DFT results

CdTe, (110) facet, 7.0 Å thick film by revPBE => calculated smallest direct gap 1.523 eV; vs experimental value: bulk CdTe (zincblende, F-43m): band gap 1.4 eV
BSbO4 (space group I-4), (100) surface, 12.0 Å film by HSE06@PBE => calculated smallest direct gap 4.439 eV
chalcopyrite AgGaSe2 (space group I-42d), (110) surface, 6.3 Å film by HSE06@PBE => calculated smallest direct gap 2.449 eV; vs experimental value: bulk AgGaSe2 (chalcopyrite, I-42d): band gap 1.8 eV (298 K, direct)
InN (space group F-43m), (110) surface, 5.4 Å film by AM05 => calculated smallest direct gap 0.907 eV; vs experimental value: bulk InN (zincblende, F-43m): band gap 0.61 eV (direct)
ClLuO3Ti (space group C2/m), (100) facet, 4.8 Å thick film by DFT-PBE => calculated smallest direct gap 2.709 eV
Si3Ge2Sn (space group P3m1), (11-20) surface, 8.1 Å film, hydrogen-capped by DFT-HSE06 => calculated smallest direct gap 1.826 eV
Si, (001) facet, film thickness: 4.1 Å, termination: H by DFT-PBE => calculated smallest direct gap 2.543 eV; vs experimental value: bulk Si (Fd-3m): smallest direct gap 3.4 eV (300 K)
wurtzite AlAs (space group P6_3mc), (10-10) facet, 10.4 Å thick film by HSE06@PBE => calculated smallest direct gap 2.365 eV; vs experimental value: bulk AlAs (cubic, F-43m): smallest direct gap 2.95 eV
BCsNa2O3, (100) slab, ≈9 Å thick, O → Se substitution at the outermost O sites by DFT-r2SCAN => calculated smallest direct gap 2.380 eV
Al2GaP3 (space group P3m1), (11-20) facet, 3.9 Å thick film by HSE06@PBE => calculated smallest direct gap 3.032 eV
O2Zr, (010) slab, ≈10 Å thick, O → S substitution at the outermost O sites by HSE06@PBE => calculated smallest direct gap 3.695 eV
B1 OSr, (001) facet, 15.6 Å thick film by HSE06@PBE => calculated smallest direct gap 3.818 eV; vs experimental value: bulk OSr (NaCl type, Fm-3m): smallest direct gap 5.79 eV (single crystal, 2 K, direct gap at X point)
4H-S2Sn (space group P6_3mc) by LDA (VWN) => calculated smallest direct gap 1.236 eV; vs experimental value: S2Sn (CdI2 type (C6), P-3m1): smallest direct gap 2.88 eV (direct transition, optical absorption)
GeSb2Se2Te2 (space group R3m), two-dimensional crystal, 1-layer-thick film by rev-vdW-DF2 => calculated smallest direct gap 0.366 eV
In2SSe (space group R3m), two-dimensional crystal, 1-layer-thick film by PBE+D3(BJ) => calculated smallest direct gap 1.854 eV
CSi (space group Ama2), (100) facet, 8.6 Å thick film by optB86b-vdW (remark: doubtful: the gap is so narrow that the bands may be crossed or inverted) => calculated smallest direct gap 0.297 eV; vs experimental value: bulk CSi (3C, F-43m): smallest direct gap 6.0 eV (298 K)